Simulation summary

Q: What does harmonic transition-state theory on RPBE//rev-vdW-DF2 give for the reaction MoCp(CO)2* → MoCp(CO)* + CO* on Mo(111) (remark: the saddle has no imaginary mode on a rigid slab)?
A: The log10 k_fwd (s⁻¹) at 200 °C is 12.4, the log10 k_fwd (s⁻¹) at 300 °C is 12.6, the log10 k_fwd (s⁻¹) at 400 °C is 12.8 and the log10 of the reverse rate constant in s⁻¹ at 300 °C, per site at unit coverages is 8.0.

Task: estimate the harmonic transition-state theory on rev-vdW-DF2 result for the reaction SiH2F2* → SiH2F* + F* on Ni/Si-terminated NiSi(111) (remark: this method missed its lab check on barriers).
Answer: log10 k_fwd (s⁻¹) at 200 °C 5.2, log10 k_fwd (s⁻¹) at 300 °C 6.3, log10 k_fwd (s⁻¹) at 400 °C 7.1, log10 of the reverse rate constant in s⁻¹ at 300 °C, per site at unit coverages -1.6 and log10 of the reactive uptake coefficient per gas-surface collision at T = 300 °C -6.7

Task: estimate the harmonic transition-state theory on rev-vdW-DF2 result for the reaction CCN* → CN* + C* on Rh(111) (remark: this method missed its lab check on barriers).
Answer: log10 k_fwd (s⁻¹) at 200 °C 0.4, log10 k_fwd (s⁻¹) at 300 °C 2.5, log10 k_fwd (s⁻¹) at 400 °C 4.0 and log10 of the reverse rate constant in s⁻¹ at 300 °C, per site at unit coverages 1.7

Task: estimate the harmonic transition-state theory on RPBE//rev-vdW-DF2 result for Ir(C₂H₄)₂* → Ir(C₂H₄)* + C₂H₄* on Si-terminated IrSi(011) (b < a < c) (remark: only an estimate, as no saddle converged).
Answer: log10 k_fwd (s⁻¹) at 200 °C 5.2, log10 k_fwd (s⁻¹) at 300 °C 7.0, log10 k_fwd (s⁻¹) at 400 °C 8.2 and log10 of the reverse rate constant in s⁻¹ at 300 °C, per site at unit coverages 10.0

Q: What does harmonic transition-state theory on r2SCAN+rVV10//rev-vdW-DF2 give for the reaction CH3CH2CH2CH2* → CH3CH2CH2CH* + H* on Si-terminated NbSi2(10-12) (remark: the same calculation in rev-vdW-DF2 missed its lab check on barriers; the barrier may be too low, as DFT didn't follow the whole path)?
A: The log10 k_fwd (s⁻¹) at 200 °C is 4.4, the log10 k_fwd (s⁻¹) at 300 °C is 6.0, the log10 k_fwd (s⁻¹) at 400 °C is 7.0 and the log10 of the reverse rate constant in s⁻¹ at 300 °C, per site at unit coverages is 5.9.

Q: What does harmonic transition-state theory on RPBE//rev-vdW-DF2 give for the reaction Ru(Me-amd)2(CO)2* → Ru(CH3NC(CH3)NCH2)(Me-amd)(CO)2* + H* on Ru(10-15) (Me-amd: N,N'-dimethylacetamidinate) (remark: DFT didn't follow the whole path)?
A: The log10 k_fwd (s⁻¹) at 200 °C is 5.2, the log10 k_fwd (s⁻¹) at 300 °C is 6.6, the log10 k_fwd (s⁻¹) at 400 °C is 7.7, the log10 of the reverse rate constant in s⁻¹ at 300 °C, per site at unit coverages is 3.0 and the log10 of the reactive uptake coefficient per gas-surface collision at T = 300 °C is -2.1.

Task: estimate the harmonic transition-state theory on rev-vdW-DF2 result for CH₂CHCHC(ads) → CHCHCHC(ads) + H(ads) on IrAl(110) with mixed Al/Ir termination (remark: this method missed its lab check on barriers).
Answer: log10 k_fwd (s⁻¹) at 200 °C 7.0, log10 k_fwd (s⁻¹) at 300 °C 8.1, log10 k_fwd (s⁻¹) at 400 °C 8.9 and log10 of the reverse rate constant in s⁻¹ at 300 °C, per site at unit coverages 5.9

Task: estimate the harmonic transition-state theory on optB88-vdW//rev-vdW-DF2 result for the elementary step Ta(HF)NF₂(ad) → TaNF₂(ad) + HF(ad) on ε-TaN(101̄1) terminated by N atoms (remark: the same calculation in rev-vdW-DF2 missed its lab check on barriers; freeing the products takes more than this barrier; a reactant or product has no intact minimum; further bonds break past the saddle).
Answer: log10 k_fwd (s⁻¹) at 200 °C 11.9, log10 k_fwd (s⁻¹) at 300 °C 12.1 and log10 k_fwd (s⁻¹) at 400 °C 12.3

Task: estimate the harmonic transition-state theory on r2SCAN+rVV10//rev-vdW-DF2 result for the reaction AlH2(Me-amd)* → AlH2* + Me-amd* on Al-terminated θ-CuAl2(001) (Me-amd: N,N'-dimethylacetamidinate) (remark: the same calculation in rev-vdW-DF2 missed its lab check on barriers; DFT didn't follow the whole path).
Answer: log10 k_fwd (s⁻¹) at 200 °C 3.3, log10 k_fwd (s⁻¹) at 300 °C 5.3, log10 k_fwd (s⁻¹) at 400 °C 6.7, log10 of the reverse rate constant in s⁻¹ at 300 °C, per site at unit coverages 7.3 and log10 of the reactive uptake coefficient per gas-surface collision at T = 300 °C 0.0

Q: What does harmonic transition-state theory on optB88-vdW//rev-vdW-DF2 give for the reaction Mo(NH3)F2* → Mo(NH2)(HF)F* on Mo/N-terminated β-Mo2N(001) (remark: the same calculation in rev-vdW-DF2 missed its lab check on barriers)?
A: The log10 k_fwd (s⁻¹) at 200 °C is 1.6, the log10 k_fwd (s⁻¹) at 300 °C is 3.4, the log10 k_fwd (s⁻¹) at 400 °C is 4.7 and the 300 °C reverse rate constant, log10(k/s⁻¹) is 11.1.

Q: What does harmonic transition-state theory on RPBE//rev-vdW-DF2 give for SiHCl(ads) → SiCl(ads) + H(ads) on CoSi(100) with mixed Co/Si termination?
A: The log10 k_fwd (s⁻¹) at 200 °C is 12.1, the log10 k_fwd (s⁻¹) at 300 °C is 12.3, the log10 k_fwd (s⁻¹) at 400 °C is 12.5 and the log10 of the reverse rate constant in s⁻¹ at 300 °C, per site at unit coverages is 12.8.

Task: estimate the harmonic transition-state theory on optB88-vdW//rev-vdW-DF2 result for the reaction Al(CH3CH(CH2)CH3)2* + Co(tmeda)Cl2* → Al(CH3CH(CH2)CH3)2Cl* + Co(tmeda)Cl* on Al/Co-terminated CoAl(110) (tmeda: tetramethylethylenediamine) (remark: the same calculation in rev-vdW-DF2 missed its lab check on barriers; close to its periodic image, so may depend on the cell's size; no saddle, as the path falls straight to the products).
Answer: base-10 logarithm of the per-site forward rate constant in s⁻¹ at 200 °C and unit coverages 13.0, base-10 logarithm of the per-site forward rate constant in s⁻¹ at 300 °C and unit coverages 13.1, base-10 logarithm of the per-site forward rate constant in s⁻¹ at 400 °C and unit coverages 13.1 and log10 of the reverse rate constant in s⁻¹ at 300 °C, per site at unit coverages 7.7

Task: estimate the harmonic transition-state theory on rev-vdW-DF2 result for breakup of surface-bound B2 into 2 adsorbed B on RuAl(100) terminated by Al (remark: this method missed its lab check on barriers; the saddle has no imaginary mode on a rigid slab).
Answer: log10 k_fwd (s⁻¹) at 200 °C -1.2, log10 k_fwd (s⁻¹) at 300 °C 1.3 and log10 k_fwd (s⁻¹) at 400 °C 3.2

Q: What does harmonic transition-state theory on r2SCAN+rVV10//rev-vdW-DF2 give for the reaction Mo(CH3NCH2)* → Mo* + CH3NCH2* on Si-terminated hexagonal MoSi2(10-11) (remark: the same calculation in rev-vdW-DF2 missed its lab check on barriers; the surface itself rearranges)?
A: The log10 k_fwd (s⁻¹) at 200 °C is -1.3, the log10 k_fwd (s⁻¹) at 300 °C is 1.0, the log10 k_fwd (s⁻¹) at 400 °C is 2.7 and the log10 of the reverse rate constant in s⁻¹ at 300 °C, per site at unit coverages is 5.1.

Q: What does harmonic transition-state theory on r2SCAN+rVV10//rev-vdW-DF2 give for BCl₃* → BCl₂* + Cl* on Cu(111) (remark: the same calculation in rev-vdW-DF2 missed its lab check on barriers)?
A: The log10 k_fwd (s⁻¹) at 200 °C is 11.2, the log10 k_fwd (s⁻¹) at 300 °C is 11.5, the log10 k_fwd (s⁻¹) at 400 °C is 11.8, the log10 of the reverse rate constant in s⁻¹ at 300 °C, per site at unit coverages is 7.7 and the log10 of the reactive uptake coefficient per gas-surface collision at T = 300 °C is 0.0.

Q: What does harmonic transition-state theory on rev-vdW-DF2 give for SiH₃N(C(CH₃)(NCH(CH₃)₂))(CH(CH₃)₂)* dissociation to SiH₃* + iPr-MeAMD* over the nickel-terminated (100) facet of δ-Ni₂Si (lattice constants b < a < c) (iPr-amd: N,N'-diisopropylacetamidinate) (remark: this method missed its lab check on barriers; it probably has a faster way to split)?
A: The log10 k_fwd (s⁻¹) at 200 °C is 1.8, the log10 k_fwd (s⁻¹) at 300 °C is 3.7, the log10 k_fwd (s⁻¹) at 400 °C is 5.0, the log10 of the reverse rate constant in s⁻¹ at 300 °C, per site at unit coverages is -1.5 and the log10 of the reactive uptake coefficient per gas-surface collision at T = 300 °C is 0.0.

Task: estimate the harmonic transition-state theory on RPBE//rev-vdW-DF2 result for surface decomposition of SiH₂F* to SiH₂* + F* on the Si termination of CoSi₂(111).
Answer: log10 k_fwd (s⁻¹) at 200 °C 7.6, log10 k_fwd (s⁻¹) at 300 °C 8.4, log10 k_fwd (s⁻¹) at 400 °C 9.0 and log10 of the reverse rate constant in s⁻¹ at 300 °C, per site at unit coverages 9.5

Q: What does harmonic transition-state theory on rev-vdW-DF2 give for surface decomposition of TiHCl₃* to TiCl₃* + H* on the Al termination of Al₃Ti(110) (remark: this method missed its lab check on barriers)?
A: The log10 k_fwd (s⁻¹) at 200 °C is 6.2, the log10 k_fwd (s⁻¹) at 300 °C is 7.6, the log10 k_fwd (s⁻¹) at 400 °C is 8.5 and the log10 of the reverse rate constant in s⁻¹ at 300 °C, per site at unit coverages is 10.3.

Task: estimate the harmonic transition-state theory on RPBE//rev-vdW-DF2 result for the reaction CCO* → CO* + C* on W(110).
Answer: log10 k_fwd (s⁻¹) at 200 °C 7.2, log10 k_fwd (s⁻¹) at 300 °C 8.3, log10 k_fwd (s⁻¹) at 400 °C 9.2 and log10 of the reverse rate constant in s⁻¹ at 300 °C, per site at unit coverages 5.9

Task: estimate the harmonic transition-state theory on rev-vdW-DF2 result for Ti(CH₃)Cl* → Ti(CH₃)* + Cl* on the Si-terminated C54-TiSi₂(111) surface (remark: this method missed its lab check on barriers).
Answer: log10 k_fwd (s⁻¹) at 200 °C 5.8, log10 k_fwd (s⁻¹) at 300 °C 7.2, log10 k_fwd (s⁻¹) at 400 °C 8.2 and log10 of the reverse rate constant in s⁻¹ at 300 °C, per site at unit coverages 10.9

Q: What does harmonic transition-state theory on rev-vdW-DF2 give for the elementary step *BOC(CH₃)(CHC(CH₃)(O)) → *acac + *B over Co(0001) (acac: acetylacetonate) (remark: this method missed its lab check on barriers; only an estimate, as no saddle converged)?
A: The log10 k_fwd (s⁻¹) at 200 °C is -6.1, the log10 k_fwd (s⁻¹) at 300 °C is -2.9, the log10 k_fwd (s⁻¹) at 400 °C is -0.5 and the log10 of the reverse rate constant in s⁻¹ at 300 °C, per site at unit coverages is 4.0.

Task: estimate the harmonic transition-state theory on rev-vdW-DF2 result for the surface reaction Ta(CH₃C(CH₂)CH₃)(CH₃)₃Cl(ads) → Ta(CH₃)₃Cl(ads) + CH₃C(CH₂)CH₃(ads) on Al-terminated Al₃Ta(110) (remark: this method missed its lab check on barriers).
Answer: log10 k_fwd (s⁻¹) at 200 °C 10.3, log10 k_fwd (s⁻¹) at 300 °C 10.9, log10 k_fwd (s⁻¹) at 400 °C 11.3 and log10 of the reverse rate constant in s⁻¹ at 300 °C, per site at unit coverages -1.8

Q: What does harmonic transition-state theory on RPBE//rev-vdW-DF2 give for the elementary step *SiI₂N(C(CH₃)(NCH(CH₃)₂))(CH(CH₃)₂) → *SiI₂ + *iPr-amd on the Si termination of NiSi₂(111) (iPr-amd: N,N'-diisopropylacetamidinate) (remark: a reactant or product has no intact minimum; further bonds break past the saddle)?
A: The log10 k_fwd (s⁻¹) at 200 °C is 5.6, the log10 k_fwd (s⁻¹) at 300 °C is 7.0 and the log10 k_fwd (s⁻¹) at 400 °C is 7.9.

Task: estimate the harmonic transition-state theory on optB88-vdW//rev-vdW-DF2 result for the reaction Pt(MeCp)* + H* → Pt* + MeCpH* on Pt(111) (MeCpH: 1-methylcyclopentadiene) (remark: the same calculation in rev-vdW-DF2 missed its lab check on barriers).
Answer: base-10 logarithm of the per-site forward rate constant in s⁻¹ at 200 °C and unit coverages -2.3, base-10 logarithm of the per-site forward rate constant in s⁻¹ at 300 °C and unit coverages 0.0, base-10 logarithm of the per-site forward rate constant in s⁻¹ at 400 °C and unit coverages 1.6 and log10 of the reverse rate constant in s⁻¹ at 300 °C, per site at unit coverages 5.4